Crystal & Space group & System & Functional & Surface energy [J/m2] \\
\hline
Gd7Ir2Te2 & Imm2 & (011) surface & r2SCAN+rVV10 & 0.85 \\